Calculated properties

When a Hf atom occupying an Al lattice site complexed with a Hf atom occupying an Al lattice site in α-Al2O3 (q = -2) is calculated with r²SCAN (remark: such values missed their lab check, which had only other elements), the initial-state shift in Al 2p core-electron binding energy (ΔCEBE) from its perfect-crystal value, for a single atom 2.4 Å from the defect center is -1.54 eV, the initial-state shift in Al 2p core-electron binding energy (ΔCEBE) from its perfect-crystal value, for a single atom 2.8 Å from the defect center is -0.58 eV, the initial-state shift in Al 2p core-electron binding energy (ΔCEBE) from its perfect-crystal value, for a single atom 3.8 Å from the defect center is -0.66 eV and the initial-state shift in Al 2p core-electron binding energy (ΔCEBE) from its perfect-crystal value, for a single atom 5.6 Å from the defect center is -1.08 eV.